DFT results

the product complex of the gas-phase ligand exchange SiF2(CH3)2 + Al(CH3)3 → SiF(CH3)3 + Al(CH3)2F, singlet | ωB97X-D3(BJ) | Al–F distance (bond formed in the reaction) 1.70 angstrom | bond order (Mayer) of the Al–F bond formed on going from reactants to products 0.93
the reactant complex of the gas-phase ligand exchange TaH3F2 + AlH3 → TaH4F + AlH2F, singlet | ωB97X-D3(BJ) | Al–F distance (bond formed in the reaction) 4.13 angstrom | bond order (Mayer) of the Al–F bond formed on going from reactants to products 0.00